DFT results

r2SCAN+rVV10 run on Ti3Sn in Pm-3m, Sc at the Ti position, 1-in-24 replacement finished: ΔE_sub = 0.0 eV
mBEEF run on HfTiAsP in P-3m1, Ge at the As position, 1-in-8 replacement (remark: doubtful: it includes the strain energy of another functional's geometry) finished: ΔE_sub = 1.1 eV
optB86b-vdW run on hexagonal WO3 in P63/mcm, F at the O position (next to 1 W), 1-in-18 replacement (remark: doubtful: it includes the strain energy of another functional's geometry) finished: ΔE_sub = -0.8 eV
r2SCAN run on Ta2O5 in Cmmm, Rh at the Ta position, 1-in-12 replacement finished: ΔE_sub = 9.5 eV
HSE06 run on Ba3Si6N2O12 in P-3, C at the N position, 1-in-4 replacement (remark: doubtful: two programs disagree under PBEsol) finished: ΔE_sub = 4.1 eV
r2SCAN run on La3Ga4Cl in I4/mcm, F at the Cl position, 1-in-4 replacement finished: ΔE_sub = -1.5 eV
r2SCAN run on In3Ga2As2Sb3 in R3m, Ge at the As position (next to 4 In), 1-in-8 replacement finished: ΔE_sub = 1.1 eV
PBEsol run on MnCo2Al in Fm-3m, Bi substituting for Mn, 1 in 8 finished: ΔE_sub = 2.5 eV
WC run on MgVO3 in Cmcm, In at the Mg position, 1-in-6 replacement (remark: doubtful: it includes the strain energy of another functional's geometry) finished: ΔE_sub = 4.4 eV
SevenNet-l3i5 (machine-learned potential) run on In2Al2PSb3 in P1, Te at the Sb position (site 1 of 3), 1-in-12 replacement finished: ΔE_sub = -0.3 eV
r2SCAN run on CaScAu4Al2 in R-3m, Ga substituting for Al, 1 in 8 finished: ΔE_sub = 0.2 eV
vdW-DF3-opt2 run on Mg2Ag5Cu in Pbam, Zn at the Mg position, 1-in-8 replacement (remark: doubtful: it includes the strain energy of another functional's geometry) finished: ΔE_sub = 0.5 eV